DFT results

Calculations on an O monovacancy in MgPdPt2O6 (space group Cmmm, No. 65) (site 8p at 0.21 0.37 0) with r²SCAN with HSE06 band edges (remark: further charges may be stable) yield an unpaired electron number in the q = 0 state of 0.00 and an unpaired electron number in the q = -1 state of 1.
Calculations on a F-on-Te antisite in BaAgTeF (space group P4/nmm, No. 129) with r²SCAN+rVV10 with HSE06 band edges (remark: further charges may be stable) yield an unpaired electron number in the q = +1 state of 0.00, an unpaired electron number in the q = -1 state of 0.00 and an unpaired electron number in the q = -2 state of 1.
With r²SCAN+rVV10 with HSE06 band edges, we obtain for N substituting for Se in AgGa2AsSe2 (space group I-4m2, No. 119) an unpaired electron number in the q = 0 state of 1 and an unpaired electron number in the q = -1 state of 0.00.
Calculations on Al substituting for C in 24R-carborundum (space group R3m, No. 160) (site 3a at 0 0 0.24) with r²SCAN with HSE06 band edges (remark: further charges may be stable) yield an unpaired electron number in the q = +3 state of 0.00, an unpaired electron number in the q = 0 state of 1 and an unpaired electron number in the q = -1 state of 0.00.
With r²SCAN with HSE06 band edges, we obtain for Al substituting for Zr in zirconium(IV) oxide (ZrO2) (space group P42/nmc, No. 137) an unpaired electron number in the q = +3 state of 0.00, an unpaired electron number in the q = +2 state of 1, an unpaired electron number in the q = +1 state of 0.00 and an unpaired electron number in the q = -1 state of 0.00.
With r²SCAN+rVV10 with HSE06 band edges, we obtain for Nb substituting for Zr in ZrOTe (space group P4/nmm, No. 129) an unpaired electron number in the q = +1 state of 0.00 and an unpaired electron number in the q = 0 state of 1.
With r²SCAN with HSE06 band edges, we obtain for Al on Be's site in Be4Te3Se (space group P-4m2) (site 2g at 0 0.5 0.61) (remark: further charges may be stable) an unpaired electron number in the q = +1 state of 0.00 and an unpaired electron number in the q = 0 state of 1.
With r²SCAN with HSE06 band edges, we obtain for La vacancy in La2ZnTiO6 (space group P21/c) (remark: further charges may be stable) an unpaired electron number in the q = +2 state of 1, an unpaired electron number in the q = +1 state of 0.00 and an unpaired electron number in the q = -3 state of 0.00.
Calculations on Li substituting for Zn in ZnGa3ON3 (space group P1, No. 1) (site 1a at 0.16 0.82 0.25) with r²SCAN with HSE06 band edges (remark: further charges may be stable) yield an unpaired electron number in the q = 0 state of 1 and an unpaired electron number in the q = -1 state of 0.00.
Calculations on O substituting for N in B1 aluminium nitride with r²SCAN with HSE06 band edges yield an unpaired electron number in the q = +1 state of 0.00, an unpaired electron number in the q = 0 state of 1 and an unpaired electron number in the q = -1 state of 0.00.
Calculations on a Mg monovacancy in Ca3MgO4 (space group Cmmm, No. 65) with r²SCAN with HSE06 band edges yield an unpaired electron number in the q = -1 state of 1 and an unpaired electron number in the q = -2 state of 0.00.
With r²SCAN with HSE06 band edges, we obtain for the Sr self-interstitial in strontium metagermanate (SrGeO3) (space group P-1, No. 2) (remark: further charges may be stable) an unpaired electron number in the q = +2 state of 0.00 and an unpaired electron number in the q = +1 state of 1.
With r²SCAN with HSE06 band edges, we obtain for La substituting for Sr in K2SrP4O12 (space group I-4, No. 82) (remark: further charges may be stable) an unpaired electron number in the q = +1 state of 0.00 and an unpaired electron number in the q = 0 state of 1.
With r²SCAN+rVV10 with HSE06 band edges, we obtain for Rb vacancy in Rb2S2 (space group P-62m) (site 3g at 0.64 0 0.5) (remark: further charges may be stable) an unpaired electron number in the q = 0 state of 1 and an unpaired electron number in the q = -1 state of 0.00.
Calculations on N on O's site in GaVO4 (space group Cmcm) (site 8g at 0.23 0.98 0.25) with r²SCAN with HSE06 band edges (remark: further charges may be stable) yield an unpaired electron number in the q = 0 state of 1 and an unpaired electron number in the q = -1 state of 0.00.
With r²SCAN+rVV10 with HSE06 band edges, we obtain for Al on Si's site in Ca2SiSe4 (space group Pnma) (remark: further charges may be stable) an unpaired electron number in the q = 0 state of 1 and an unpaired electron number in the q = -1 state of 0.00.
Calculations on H at an interstitial site in Ga2TeSe4 (space group I4/m, No. 87) with r²SCAN+rVV10 with HSE06 band edges yield an unpaired electron number in the q = +1 state of 0.00, an unpaired electron number in the q = 0 state of 1 and an unpaired electron number in the q = -1 state of 0.00.
Calculations on a Pd monovacancy in palladium(II) selenite (PdSeO3) (space group P21/m, No. 11) with r²SCAN+rVV10 with HSE06 band edges (remark: further charges may be stable) yield an unpaired electron number in the q = -1 state of 1 and an unpaired electron number in the q = -2 state of 0.00.
Calculations on Mo substituting for vanadium in divanadium pentoxide (V2O5) (space group Cc, No. 9) (site 4a at 0.2 0.27 0.71) with r²SCAN with HSE06 band edges (remark: further charges may be stable) yield an unpaired electron number in the q = +1 state of 0.00 and an unpaired electron number in the q = 0 state of 1.
Calculations on a S-on-B antisite in Sr3B2S6 (space group C2/c, No. 15) with r²SCAN with HSE06 band edges yield an unpaired electron number in the q = +1 state of 0.00, an unpaired electron number in the q = 0 state of 1, an unpaired electron number in the q = -1 state of 0.00 and an unpaired electron number in the q = -3 state of 0.00.
Calculations on Si on As's site in CaHAsO4·H2O (space group Pbcn) with r²SCAN+rVV10 with HSE06 band edges (remark: further charges may be stable) yield an unpaired electron number in the q = 0 state of 1 and an unpaired electron number in the q = -1 state of 0.00.
With r²SCAN with HSE06 band edges, we obtain for an O monovacancy in K3(CO3)F (space group R-3c, No. 167) (remark: further charges may be stable) an unpaired electron number in the q = +2 state of 0.00, an unpaired electron number in the q = +1 state of 1 and an unpaired electron number in the q = 0 state of 0.00.
Calculations on S substituting for O in PdB2O4 (space group I-42d, No. 122) (site 16e at 0.07 0.66 0.25) with r²SCAN with HSE06 band edges yield an unpaired electron number in the q = +1 state of 1 and an unpaired electron number in the q = 0 state of 0.00.
With r²SCAN with HSE06 band edges, we obtain for H at an interstitial site in cuprite red copper oxide an unpaired electron number in the q = +1 state of 0.00, an unpaired electron number in the q = 0 state of 1 and an unpaired electron number in the q = -1 state of 0.00.